Simulation summary

With HSE06 hybrid DFT, we obtain for AuTi$_{3}$ (space group P4/mmm) a density of states N(E) averaged over approximately E$_{F}$ ± 0.2 eV of 0.559 states/eV per atom and an average Fermi velocity of 2.938 10⁵ m/s.
In the lab, FePd3 (AuCu3 type, Pm-3m) at ambient pressure shows an ordered moment of 2.73 μB (for Fe, literature value, atomic order possibly incomplete). With DFT (PBEsol), we obtain for L12 FePd3 (space group Pm-3m) (at 5 GPa) a density of states N(E) averaged over approximately E$_{F}$ ± 0.2 eV of 0.927 states/eV per atom, an average Fermi velocity of 2.971 10⁵ m/s, a spin polarisation in the vicinity of the Fermi level of -48.98 % and a highest spin moment of any atom of 3.302 μ_B.